First-principles data

rev-vdW-DF2 run on SiH3 on NiSi2(111) with Si termination and an Ni precoverage of 15.6 per nm², supercell area of 1.15 nm² finished: shortest Si-Ni distance (adsorbate Si, surface Ni) = 2.30 Å, d_min(Si_ads-Si_surf) = 2.92 Å, shortest H-Ni distance (adsorbate H, surface Ni) = 1.72 Å, d(Si–H) in the adsorbate = 1.60 Å